Q: What does HSE06 give for a neutral magnesium vacancy (12-fold site) in Ba₂Mg₁₇ (R3̄m, rhombohedral) (calculated in a cell of 38 atoms)?
A: The near-Fermi-level density of states (DOS, window half-width ≈ 0.4 eV) is 0.460 states/eV per atom.

Q: What does r2SCAN give for MgPtIn(110) surface (F4̄3m, cubic) (thickness t = 6.7 Å) (remark: doubtful)?
A: The near-Fermi-level density of states (DOS, window half-width ≈ 0.2 eV) is 0.451 states/eV per atom.

Q: What does PBEsol give for PdAu₂Sn₄(110) surface (C2/m, monoclinic) (thickness t = 11.7 Å) (remark: doubtful: this method may have relaxed the cell to another structure than the given one)?
A: The E_surf is 0.88 J m-2.

Task: estimate the r²SCAN+rVV10 result for neutral zinc on the nitrogen site in AcZn₂VN₄ (I4̄2m, tetragonal) (calculated in a cell of 32 atoms).
Answer: net spin magnetization integrated over the cell 1 μ_B and maximum spin magnetic moment on a single atom 0.546 μ_B